Computed values

| Formula | System | Theory | Remark | Result |
|---|---|---|---|---|
| HfI4 adsorbed on the W(110)(2×1)-O surface with O in threefold hollows at 1/2 ML | adsorbed without dissociation, 0.88/nm² | rev-vdW-DF2 | - | shortest bond from adsorbate Hf to surface O 2.04 Å |
| HfCl4/a-SiO2 (2.1 OSiMe3 nm⁻², 2.1 OH nm⁻²) | adsorbed without dissociation, 0.69/nm² | r2SCAN+rVV10 | distant slab atoms move, so it may depend on the cell's size; one small patch, and a learned potential made the glass; the surface is metastable, as it has a lower form | shortest bond from adsorbate Hf to surface O 2.28 Å; largest change in Hf-Cl bond length on adsorption 0.112 Å |
| Hf(NMe2)4 adsorbed on hydroxylated β-Ga2O3(010), with 5.8 terminal OH and 5.8 bridging OH per nm² | coverage 0.73 per nm², intact | r2SCAN+rVV10 | at best metastable, as a reacted form is lower in r2SCAN+rVV10 | shortest bond from adsorbate Hf to surface O 2.17 Å; shortest bond from adsorbate N to surface Ga 2.11 Å; shortest hydrogen bond (O-H···N, from the surface's H to the acceptor) 1.84 Å; largest change in Hf-N bond length on adsorption 0.275 Å; largest change in C-N bond length on adsorption 0.029 Å; largest change in C-H bond length on adsorption -0.013 Å |
| HfCp(NMe2)3 adsorbed on bare RuO2(110) | adsorbed without dissociation, 0.85/nm² | vdW-DF2 | at best metastable, as a reacted form is lower in r2SCAN+rVV10 | shortest bond from adsorbate Hf to surface O 2.17 Å |
| Hf(NEtMe)4 adsorbed on Ru(0001), with a quarter layer of O in hcp hollows (2×2) | coverage 0.57 per nm², intact | rev-vdW-DF2 | - | shortest bond from adsorbate Hf to surface O 2.12 Å |
| HfCp(NMe2)3 adsorbed on Mo(110), with half a layer of O in threefold hollows (2×1) | adsorbed without dissociation, 0.89/nm² | vdW-DF2 | at best metastable, as a reacted form is lower in r2SCAN+rVV10 | shortest bond from adsorbate Hf to surface O 2.23 Å |
| HfF4 adsorbed on OH-terminated 4H-SiC(0001), with one OH on each top Si atom | adsorbed without dissociation, 1.02/nm² | r2SCAN+rVV10 | an idealized termination | shortest bond from adsorbate Hf to surface O 2.40 Å; shortest hydrogen bond (O-H···F, from the surface's H to the acceptor) 1.63 Å; largest change in Hf-F bond length on adsorption 0.085 Å |
| HfBr4 adsorbed on the hydroxylated (0001) surface of α-Al2O3, with 15.3 bridging OH groups per nm² | adsorbed without dissociation, 0.73/nm² | r2SCAN+rVV10 | - | shortest bond from adsorbate Hf to surface O 2.21 Å; shortest hydrogen bond (O-H···Br, from the surface's H to the acceptor) 2.29 Å; largest change in Br-Hf bond length on adsorption 0.267 Å |
| Hf(NMe2)4 adsorbed on bare anatase TiO2(101) | adsorbed without dissociation, 0.52/nm² | r2SCAN+rVV10 | partly dissociated, with a bond stretched by over 18% | shortest bond from adsorbate Hf to surface O 2.08 Å; shortest bond from adsorbate N to surface Ti 2.10 Å; largest change in Hf-N bond length on adsorption 0.370 Å; largest change in C-N bond length on adsorption 0.035 Å; largest change in C-H bond length on adsorption -0.014 Å |
| Hf(OtBu)4 adsorbed on TiN(111), with a full layer of O in the places of the next N, and H on one O in three | coverage 0.62 per nm², intact | r2SCAN+rVV10 | an idealized termination; at best metastable, as a reacted form is lower in r2SCAN+rVV10 | shortest bond from adsorbate Hf to surface O 2.32 Å; shortest hydrogen bond (O-H···O, from the surface's H to the acceptor) 1.48 Å; largest change in Hf-O bond length on adsorption 0.104 Å; largest change in C-O bond length on adsorption 0.049 Å; largest change in C-H bond length on adsorption -0.010 Å |